interstitial H near the HfO$_2$/Ge(001) interface, 0.4 Å into the Ge from interface 2, the lower (001) face of Ge against HfO2, bonded to 1 O at charge +1, bonded to 1 O at charge -1 by HSE06 (remark: one site in one model; its rebonding leaves an atom further out short of a bond; this method missed its lab check) -> Fermi-contact term A$_{iso}$ for Ge-73, atom of highest spin density, q = 0 -126.0 MHz